Compound & System & Method & Remark & Result \\
\hline
Al(CH3CH(CH2)CH3)3* + CuI* → Al(CH3CH(CH2)CH3)3I* + Cu* on the Al-terminated θ-CuAl2(001) surface & - & harmonic transition-state theory on RPBE//rev-vdW-DF2 & only an estimate, as no saddle converged; further bonds break past the saddle & common logarithm of the rate constant of the forward reaction in s⁻¹ per site, at 200 °C and unit coverages -7.6; common logarithm of the rate constant of the forward reaction in s⁻¹ per site, at 300 °C and unit coverages -4.3; common logarithm of the rate constant of the forward reaction in s⁻¹ per site, at 400 °C and unit coverages -1.9 \\
reaction hfac* + O* → CF3C(O)CC(CF3)O* + OH* on Rh(211) & hfac: hexafluoroacetylacetonate & harmonic transition-state theory on RPBE//rev-vdW-DF2 & the barrier may be too low, as DFT didn't follow the whole path & common logarithm of the rate constant of the forward reaction in s⁻¹ per site, at 200 °C and unit coverages 5.1; common logarithm of the rate constant of the forward reaction in s⁻¹ per site, at 300 °C and unit coverages 6.6; common logarithm of the rate constant of the forward reaction in s⁻¹ per site, at 400 °C and unit coverages 7.7; common logarithm of the rate constant of the back reaction in s⁻¹ per site, at 300 °C and unit coverages 10.0 \\